[r2SCAN] Li₆Er(BO₃)₃ in P2₁/c (remark: may include the filling of a band): potential vs. Li metal for removing the least tightly bound Li atom = 4.68 V, binding energy of the most weakly bound Li atom = 4.68 eV
[HSEsol] MoAl₃₁Bi₁₆Sb₁₆ in P1: crystal density = 5.39 g cm⁻³, decomposition energy (negative if stable) = 80 meV per atom
[r2SCAN] HfPdGa₂(103) surface in Pnma: specific surface energy = 1.68 J/m²
[r2SCAN] HfGa₂ in I4₁/amd, Oᵢ: binding energy of an extra oxygen atom to the host lattice = 2.32 eV, relaxation volume of one O interstitial = 13.9 Å^3, total magnetic moment of the cell with one extra O atom relative to the pristine cell = 0.00 μ_B
[r2SCAN] Ni₂TiGe(110) surface in Fm3̄m (remark: on (110), N next to Ti, H to Ni and Ti): DFT-r2SCAN energy of side-by-side NH₃ dissociation products = -1.68 eV
[r2SCAN] WNi₆Zn(021) surface in Cmmm: specific surface energy = 2.55 J/m²
[r2SCAN] Fe₅Ni₃(102) surface in P4/mmm: WF = 4.41 eV
[r²SCAN+rVV10] Ba₂YInSe₅(010) surface in Cmc2₁: VBM depth below vacuum = 5.42 eV